Calculated properties

When Mg<sub>4</sub>Pt<sub>5</sub>Al (P4/mmm) is calculated with PET-OMAD-S (machine-learned potential), the energy of formation is -0.87 eV/atom.

We ran HSE on BaLaAl<sub>2</sub>O<sub>6</sub> (Fm-3m) and found that its density of states within about 0.4 eV of the Fermi level is 0.562 states/eV per atom.

We ran GGA-PBEsol on MgCd<sub>3</sub>SeTe<sub>3</sub> (P3m1) and found that its energy of formation is -0.52 eV/atom.

We ran r²SCAN on Al<sub>3</sub>B<sub>2</sub>N<sub>4</sub>P (Imm2) and found that its density of states within about 0.4 eV of the Fermi level is 0.084 states/eV per atom and its energy of mixing from B5N4P and Al5N4P in the Imm2 structure is 158.4 meV/atom.